When unstrained CrN (orthorhombic, Pnma) is measured, the ordered moment is 2.4 μB (for Cr). With r²SCAN+rVV10, we obtain for tetragonal CrN (I4/mmm) (ε_[001] = -1%, uniaxial) a largest local spin magnetic moment μ_spin of 2.517 μB.
Calculations on YGa2AlN4 (Pm) with PBEsol yield a ΔE_f of -0.98 eV per atom.
When unstrained SrB6 (Pm-3m) is measured, the Debye temperature is 889 K. Calculations on cubic SrB6 (Pm-3m) (constrained to the LaB6 lattice) with PBE yield a longitudinal wave speed c_L in a polycrystal of 9.557 km/s, a transverse acoustic velocity v_T in polycrystalline form of 5.773 km/s and an elastic-constant Debye temperature T_D of 875.0 K.
With PBE, we obtain for Pb2HfRuO6 (P4/mmm) a cell parameter a of 4.084 Å, a cell parameter along the c axis of 8.153 Å, a ρ of 9.647 g/cm3, an average nearest-neighbor distance of 2.182 Å, a shortest Ru nearest-neighbour distance of 1.982 Å and a maximum first-shell bond length around ruthenium of 2.042 Å.
With PBE, we obtain for B20 RuGe (under biaxial strain of +2% in the (111) plane) a ΔE vs. the undeformed cell of 11.74 meV/atom and a mean in-plane normal stress in the tension-positive convention of 6.622 GPa.
Calculations on trigonal Ga3N2Sb (P3m1) with HSE06 yield a computed band gap of 0.00 eV.
Experiment gives SiO2 (amorphous) a Debye temperature of 491 K (298 K, from elastic constants, from room-temperature elastic data). With PBEsol, we obtain for orthorhombic SiO2 (Ima2) an elastic-constant Debye temperature T_D of 397.2 K.
Calculations on Sn5Ge7 (C2) with r2SCAN yield a ΔE_f of 0.18 eV per atom.
With PET-OMat-S (machine-learned potential), we obtain for AlSbFe2O6 (R3) a volume of 10.7 Å3/atom.
With PBE, we obtain for monoclinic Cu2Pt (C2/m) (under biaxial strain of +3% in the (001) plane) a volume of 13.8 Å3/atom.
Calculations on orthorhombic Nb3TaAsP3 (Pmm2) with PBE (remark: doubtful) yield a DOS near E_F (about ±0.2 eV) of 0.115 states/eV per atom.
With rev-vdW-DF2, we obtain for trigonal PbSi5C3Ge3 (P3m1) (constrained to the NbSi5C3Ge3 lattice) an average nearest-neighbor distance of 2.196 Å and an average nearest-neighbor distance at the 10-coordinate Pb site of 3.097 Å.